r²SCAN gives Au4 Ca3 Sc1 [P4/mmm] a modulus of elasticity in shear of 24.7 GPa, an E-modulus of 65.9 GPa, a Poisson ratio of 0.33, a density of 8.86 g/cm³, an incompressibility K of 66.2 GPa and a Ranganathan–Ostoja-Starzewski anisotropy index of 0.15.